Calculated properties

Formula, System, Theory, Remark, Result
"amorphous mixed oxide of indium, gallium and zinc in the atomic proportions 1:3:6", "Ga atom (neighbours O at 1.83, 1.90 and 1.90 Å; nearest metal Zn at 2.93 Å; 1.81 Å from the defect) with the most spin in its sphere at an O vacancy (charge +1; the missing O was bonded to 2 Ga and 1 Zn; nearest metals Ga at 1.8 Å, Zn at 2.2 Å, Ga at 2.3 Å, Zn at 3.1 Å and Ga at 3.1 Å)", HSE06 on r²SCAN geometries, a learned potential made the glass; it may ionize in a larger cell; this form is never the stable one in HSE06, spin-up minus spin-down s-electron count in the atomic PAW sphere 0.144 electrons; p-projected spin density integrated over the atomic PAW sphere 0.110 electrons; atomic d spin population ρ_d within the PAW radius 0.005 electrons
amorphous Ga2O3, "Ga atom (neighbours O at 1.84, 1.89, 1.90 and 1.90 Å; nearest metal Ga at 3.18 Å; 4.49 Å from the defect) at an O vacancy (charge +1; the missing O was bonded to 4 Ga; nearest metals Ga at 1.8 Å, Ga at 2.2 Å, Ga at 2.2 Å, Ga at 2.3 Å and Ga at 3.4 Å)", HSE06 on r²SCAN geometries, a learned potential made the glass; this form is never the stable one in HSE06, spin-up minus spin-down s-electron count in the atomic PAW sphere 0.002 electrons; p-projected spin density integrated over the atomic PAW sphere 0.002 electrons; atomic d spin population ρ_d within the PAW radius 0.001 electrons
amorphous InGaZnO4 cooled from the melt at 270 K/ps, "H atom (neighbours Ga at 1.71 Å (which has 3 O), Zn at 1.76 Å (3 O); nearest O at 2.60 and 2.73 Å) at an O vacancy holding one H (charge 0; as H on metal; the missing O was bonded to 1 In, 1 Ga and 2 Zn; nearest metals Ga at 1.8 Å, Zn at 2.1 Å, In at 2.4 Å, Zn at 2.6 Å and Ga at 2.6 Å)", LAK on r²SCAN geometries, a learned potential made the glass; this form is never the stable one in HSE06, spin-up minus spin-down s-electron count in the atomic PAW sphere 0.006 electrons
amorphous Ga-Zn oxide (Ga:Zn = 1:2), "Zn atom (neighbours O at 1.90, 1.96 and 2.02 Å; nearest metal Zn at 2.79 Å; 1.71 Å from the defect) with the most spin in its sphere at an O vacancy (charge +1; the missing O was bonded to 4 Zn; nearest metals Zn at 1.7 Å, Zn at 2.1 Å, Zn at 2.1 Å, Zn at 2.6 Å and Zn at 3.2 Å)", DFT-r2SCAN, a learned potential made the glass; this form is never the stable one in HSE06, spin-up minus spin-down s-electron count in the atomic PAW sphere 0.069 electrons; p-projected spin density integrated over the atomic PAW sphere 0.060 electrons; atomic d spin population ρ_d within the PAW radius 0.002 electrons
"amorphous mixed oxide of indium, gallium and zinc in the atomic proportions 1:1:2", "Zn atom (neighbours O at 1.87, 1.90 and 1.96 Å; nearest metal In at 2.80 Å; 2.21 Å from the defect) at an O vacancy holding one H (charge 0; as H on metal; the missing O was bonded to 2 Ga and 1 Zn; nearest metals In at 1.9 Å, Zn at 2.2 Å, Ga at 2.7 Å, In at 3.0 Å and Ga at 3.1 Å)", HSE06 on r²SCAN geometries, a learned potential made the glass; it may ionize in a larger cell; this form is never the stable one in HSE06, spin-up minus spin-down s-electron count in the atomic PAW sphere 0.013 electrons; p-projected spin density integrated over the atomic PAW sphere 0.018 electrons; atomic d spin population ρ_d within the PAW radius 0.012 electrons
"amorphous mixed oxide of indium, gallium and zinc in the atomic proportions 2:1:2", "O atom (neighbours Ga at 1.95 Å (which has 5 O), Zn at 1.99 Å (3 O), Zn at 2.10 Å (6 O), Zn at 2.25 Å (5 O); 3.06 Å from the defect) at an O vacancy holding one H (charge 0; as H on metal; the missing O was bonded to 2 In and 2 Zn; nearest metals Zn at 1.9 Å, In at 2.1 Å, In at 2.3 Å, Zn at 2.4 Å and Ga at 2.7 Å)", LAK on r²SCAN geometries, a learned potential made the glass; it may ionize in a larger cell; this form is never the stable one in HSE06, spin-up minus spin-down s-electron count in the atomic PAW sphere 0.009 electrons; p-projected spin density integrated over the atomic PAW sphere 0.086 electrons
"amorphous mixed oxide of indium, gallium and zinc in the atomic proportions 1:3:2", "Zn atom (neighbours O at 1.92, 1.95, 1.98 and 1.99 Å; nearest metal Ga at 2.86 Å; 4.09 Å from the defect) at an O vacancy holding one H (charge 0; as H on metal; the missing O was bonded to 3 Ga; nearest metals Ga at 1.7 Å, Ga at 2.0 Å, Ga at 2.1 Å, Ga at 3.4 Å and Ga at 3.6 Å)", LAK on r²SCAN geometries, a learned potential made the glass; this form is never the stable one in HSE06, spin-up minus spin-down s-electron count in the atomic PAW sphere 0.003 electrons; p-projected spin density integrated over the atomic PAW sphere 0.003 electrons; atomic d spin population ρ_d within the PAW radius 0.001 electrons
"indium zinc oxide (amorphous, 1 In per 3 Zn)", "In atom (neighbours O at 2.10, 2.16, 2.20, 2.21, 2.35 and 2.52 Å; nearest metal Zn at 3.12 Å; 4.36 Å from the defect) at an O vacancy (charge +1; the missing O was bonded to 1 In and 3 Zn; nearest metals Zn at 1.9 Å, Zn at 2.0 Å, Zn at 2.4 Å, In at 2.6 Å and Zn at 3.1 Å)", DFT-r2SCAN, a learned potential made the glass; it may ionize in a larger cell; this form is never the stable one in HSE06, spin-up minus spin-down s-electron count in the atomic PAW sphere 0.003 electrons; p-projected spin density integrated over the atomic PAW sphere 0.000 electrons; atomic d spin population ρ_d within the PAW radius 0.000 electrons
amorphous In-Ga-Zn oxide (In:Ga:Zn = 3:2:1), "O atom (neighbours Ga at 1.85 Å (which has 3 O), In at 2.10 Å (5 O), In at 2.14 Å (5 O); 2.1 Å from the defect) at an O vacancy (charge +1; the missing O was bonded to 3 In and 1 Ga; nearest metals Ga at 1.5 Å, In at 1.9 Å, In at 2.3 Å, In at 2.9 Å and Ga at 3.7 Å)", HSE06 on r²SCAN geometries, a learned potential made the glass; this form is never the stable one in HSE06, spin-up minus spin-down s-electron count in the atomic PAW sphere 0.006 electrons; p-projected spin density integrated over the atomic PAW sphere 0.050 electrons
"indium gallium oxide (amorphous, 1 In per 1 Ga)", "O atom (neighbours Ga at 1.87 Å (which has 4 O), In at 2.10 Å (6 O), In at 2.11 Å (6 O); H at 2.11 Å; 2.11 Å from the defect) at interstitial H (charge 0; as H on metal; nearest metals Ga at 1.9 Å, Ga at 2.5 Å, In at 2.7 Å, Ga at 2.7 Å and In at 2.7 Å)", DFT-r2SCAN, a learned potential made the glass; this form is never the stable one in HSE06, spin-up minus spin-down s-electron count in the atomic PAW sphere 0.005 electrons; p-projected spin density integrated over the atomic PAW sphere 0.148 electrons
"amorphous mixed oxide of indium, gallium and zinc in the atomic proportions 1:4:1", "O atom (neighbours Ga at 1.95 Å (which has 3 O), Ga at 1.96 Å (4 O), In at 2.20 Å (5 O), Zn at 2.20 Å (5 O); 2.54 Å from the defect) at an O vacancy (charge +1; the missing O was bonded to 1 In, 2 Ga and 1 Zn; nearest metals Ga at 1.7 Å, Zn at 2.0 Å, Ga at 2.3 Å, In at 2.4 Å and Ga at 3.5 Å)", DFT-r2SCAN, a learned potential made the glass; this form is never the stable one in HSE06, spin-up minus spin-down s-electron count in the atomic PAW sphere 0.006 electrons; p-projected spin density integrated over the atomic PAW sphere 0.057 electrons
amorphous In-Zn oxide (In:Zn = 1:2), "H atom (neighbours Zn at 1.64 Å (which has 3 O), Zn at 1.73 Å (3 O); nearest O at 2.58 and 2.68 Å) at an O vacancy holding one H (charge 0; as H on metal; the missing O was bonded to 1 In and 3 Zn; nearest metals In at 1.9 Å, Zn at 1.9 Å, In at 2.4 Å, In at 2.6 Å and Zn at 3.2 Å)", DFT-r2SCAN, a learned potential made the glass; it may ionize in a larger cell; this form is never the stable one in HSE06, spin-up minus spin-down s-electron count in the atomic PAW sphere 0.003 electrons